Simulation summary

alpha-Se4N4 by r²SCAN+rVV10 => shear modulus G 8 GPa, tensile modulus 20 GPa
Hf3GeO8 (space group P-43m) by HSE06 hybrid DFT => theoretical direct band gap 6.15 eV, theoretical band-gap energy (incl. SOC) 6.12 eV
ordered Hf0.5Zr0.5O2 (space group P21) by r2SCAN meta-GGA => theoretical band-gap energy 4.59 eV
ordered Na0.5Li0.5ScHf2S6 (space group C2/m) by r2SCAN meta-GGA => shear modulus G 23 GPa, tensile modulus 56 GPa
Li2Ag8Pb5Mg5S20 (space group I-4), (101) surface plane by r²SCAN+rVV10 (remark: may be polar) => surface energy γ 0.55 J/m²
Pd3PtGa4 (space group R3) by r2SCAN meta-GGA => formation energy -0.67 eV/atom
LaRu2Si2 (space group I4/mmm) by r²SCAN+rVV10 => total magnetic moment per atom 0.00 Bohr magnetons per atom
Ta14Nb8HgBi4 (space group P4/mmm) by r2SCAN meta-GGA => mass density 12.51 g/cm3, cohesive energy 6.39 eV/atom, total DOS at the Fermi energy 0.967 per eV per atom
SrO2 (space group I4/mcm) by HSE06 hybrid DFT => theoretical band-gap energy 4.57 eV
Fe7Pd3 (space group C2/m) by r2SCAN meta-GGA => max. atomic moment 3.14 μB, saturation magnetization 1.90 T, abs(P(EF)) 64 %, magnetic energy difference ΔE = E_other − EFM (lowest-energy other order) 31.2 meV per magnetic atom
Li2HgSnTe4 (space group I-4) by DD-RSH-CAM with spin-orbit coupling => theoretical band-gap energy 1.80 eV
TaO(PO4) (space group Pnma) by TASK => theoretical direct–fundamental bandgap difference (TASK) 0.19 eV
ordered ScGa0.5Al0.5S3 (space group R3m) by HSE06+D3 => formation energy -1.59 eV/atom
Na2Ba4O5 (space group R-3m) by G0W0 with the Bethe-Salpeter equation (from r²SCAN) => theoretical optical energy gap from BSE on top of G0W0 3.99 eV, lowest zero-momentum exciton energy EX (G0W0/BSE) 4.05 eV, theoretical electron–hole binding energy counted in the optical gap E_opt 0.60 eV
Sc5Hf3Hg3B12Bi (space group P3m1) by r2SCAN meta-GGA => formation energy -0.77 eV/atom
TlNb13O33 (space group Pmmm) by r2SCAN meta-GGA => formation energy -2.81 eV/atom
AuGa15As15I (space group Cm) by r²SCANh => total magnetic moment per atom 0.00 Bohr magnetons per atom
CuZnSiP5 (space group I-4) by DD-r²SCANH with spin-orbit coupling => theoretical band-gap energy 1.29 eV
ordered Zr0.5Ti0.5N (space group R-3m) by GGA-PBEsol => total magnetic moment per atom 0.00 Bohr magnetons per atom
GeNb2MoS6 (space group P6322), (0001) surface plane, against: TiO2 by HSE06, as a correction to r²SCAN => ionisation potential at the HSE06 level 4.62 eV, electron affinity (EA) from the HSE06 hybrid functional 3.58 eV
ScHf3N4 (space group Pm-3m), (100) surface plane, slab: large by the study of adsorption in BEEF-vdW (on RPBE's structures) => BEEF-vdW ensemble spread of the H* binding energy 0.21 eV
Au2Ti5N4 (space group R-3m) by r2SCAN meta-GGA => shear modulus G 91 GPa, tensile modulus 239 GPa
CuNbO3 (space group R-3) by r2SCAN meta-GGA => mass density 5.97 g/cm3, ΔE vs. competing phases 106 meV/atom, cohesive energy 5.84 eV/atom
TiO2 (space group P321) by r2SCAN meta-GGA => formation energy -3.29 eV/atom [measured: TiO2 (phase not stated): formation enthalpy -938.7 kJ/mol (298 K)]
Ra2MgMoO6 (space group Fm-3m) by r2SCAN meta-GGA => mass density 7.98 g/cm3, ΔE vs. competing phases -29 meV/atom, cohesive energy 5.51 eV/atom
YScO3 (space group P63cm) by r2SCAN meta-GGA => formation energy -3.84 eV/atom
SrZnBeO3 (space group Cc) by r2SCAN meta-GGA => formation energy -2.49 eV/atom
AgPd7O12 (space group P2/m) by r2SCAN meta-GGA => formation energy -0.48 eV/atom
YbTi8O6 (space group P2/m) by r2SCAN meta-GGA (remark: the magnetic order is undecided) => total magnetic moment per atom 0.02 Bohr magnetons per atom
YPaO4 (space group Fd-3m) by SCAN => average volume per atom 12.9 A^3/atom
K2GeF6 (space group P-3m1) by r²SCAN+rVV10 => stabilization energy due to electron self-trapping 1.47 eV, electron polaron level below the CBM 3.98 eV, electron polaron migration barrier 1.00 eV
Na2Li2ZnTeO6 (space group Fddd) by HSE06 hybrid DFT => theoretical direct band gap 3.89 eV, mass density 4.60 g/cm3, ΔE vs. competing phases 35 meV/atom